DFT results

| compound | symmetry | functional | calculated bandgap [eV] |
|---|---|---|---|
| BaTe | R-3m | HSE06 | 2.10 |
| NaSnI3 | Pnma | HSE06 | 1.76 |